Simulation summary

| Crystal | Symmetry | System | Functional | Remark | Result | measured |
|---|---|---|---|---|---|---|
| (010)-oriented Ge2 P1 Sc6 Te3 surface | C2/m, #12 | 5.9 Å film | r2SCAN+D3(BJ)-ATM+SOC | - | calculated energy gap 0.00 eV | - |
| Ca1 Pb1 Zn1 | - | (10-10) thin film, about 12 Å thick, with Hg for the outermost Zn | PBEsol | - | average nearest-neighbour interatomic distance 2.951 Å; height difference Δz between the highest and lowest atoms 11.37 Å; first-neighbor distance from a substitutional site to the film's host atoms 3.081 Å | - |
| AsP | P21/m | sheet, 4 layers | HSE06+D3(BJ) | - | electron affinity (EA) 4.30 eV | - |
| Ge1 Pd1 S3 | Cmc21, #36 | nanosheet, 2 layers | HSE12 | - | ionization potential 6.53 eV | - |
| As2 Ba1 In2 | P2/m, #10 | germanium replacing arsenic (site 2 of 4), 1 in 16 | PET-OMAD-S (machine-learned potential) | - | substitution energy E_sub 0.92 eV | - |
| Al1 In1 N2 | Cm, #8 | neutral interstitial indium, 32-atom cell | r2SCAN | - | max. displacement of host atoms 1.198 Å | - |
| Au1 Nb1 S3 | P21/m, #11 | nanosheet, 1 layer | HSE06+D3 | - | calculated Eg^dir 1.015 eV | - |
| Sn1 Te3 | P4/mmm, #123 | - | r2SCAN | - | average volume per atom 32.4 Å³/atom | - |
| Cu4 Hf3 Si2 | P-62m, #189 | - | r2SCAN | - | density of electronic states g(E) within roughly 0.4 eV on either side of the Fermi level 0.309 states/eV per atom | - |
| cristobalite-like germanium diselenide | I-42d, #122 | zinc replacing germanium, 10% Zn | r2SCAN | doubtful: the moment doesn't fit the electron count, so bands are partly filled on this k-mesh | calculated widest band gap in the vicinity of the Fermi level 1.226 eV; calculated energy of the lowest unoccupied state relative to the highest occupied state 0.000 eV | undoped GeSe2 (amorphous): optical gap = 2.2 eV (optical absorption) |
| (11-20)-oriented Ag4 Al3 surface | R-3m, #166 | 5.8 Å film | LDA | doubtful | density of electronic states g(E) within roughly 0.2 eV on either side of the Fermi level 0.315 states/eV per atom | - |
| Pt1 Se8 Sn2 Ti1 | P3m1, #156 | indium replacing tin (site 1 of 2), 1 in 6 | TM | doubtful | total magnetic moment per cell 0.127 μB; maximum atom-resolved spin moment 0.041 μB | - |
| (100)-oriented zinc(II) oxide surface | I4/m, #87 | 8.2 Å film | PBEsol | - | surface energy γ 0.67 J m-2 | - |
| HfMoAs | P31m | Ga substituting for As (9-fold site), 1 in 9 | r2SCAN | - | density of electronic states g(E) within roughly 0.4 eV on either side of the Fermi level 0.558 states/eV per atom | - |
| Pt6AlIn | Fm-3m | - | r2SCAN | - | average volume per atom 15.5 Å³/atom | - |
| C7 Ta6 W1 | C2/m, #12 | - | WC | - | density of electronic states g(E) within roughly 0.4 eV on either side of the Fermi level 0.344 states/eV per atom | - |